DFT results

Q: What does DFT (PBEsol) give for the tetragonal P42/nmc phase of Hf0.5Zr0.5O2 with Mg on 3.12% of the cation sublattice, 1.56% of O sites vacant for charge compensation and a further 3.12% vacant without compensation (0 GPa, Zr16Hf15MgO61 quasirandom supercell, single configuration) (remark: the same calculation in r2SCAN+rVV10 missed its lab check; the tetragonal cell is distorted, and is tetragonal only on average; the cell is held, and may deform if free)?
A: The tr(ε^S)/3 (static, relative) is 34.0, the smallest principal value of εr^S (static) is 22.0, the intermediate principal clamped static permittivity ε^S is 39.0 and the largest principal static dielectric constant at fixed strain is 41.1.